Calculated properties

## wurtzite GaN, In-vacancy pair (In_Ga–Vac_Ga), charge 0, spin 3/2, about Cs symmetry, nucleus: Ga with 4 N at 1.93 to 1.94 Å, 3.91 Å from the atom with the most spin, mean of 2 alike
DD-PBE0 on HSE06 geometries results
⁶⁹Ga nuclear quadrupole coupling eQV_zz/h: 7.28 MHz
Voronoi spin population of the atom: -0.001 electrons

## beta-Ga2O3 (space group C2/m), Li on Ga's site next to Zr on Ga's site, charge +1, spin 1, on the Ga site with 4 O at a mean 1.84 Å and the Ga site with 6 O at a mean 2.00 Å, about C1 symmetry, nucleus: Ga with 4 O at 1.81 to 1.89 Å, 3.54 Å from the atom with the most spin
HSE results
remark: the sign means little, as η is near 1
⁶⁹Ga nuclear quadrupole coupling eQV_zz/h: -23.4 MHz
quadrupole asymmetry parameter: 0.95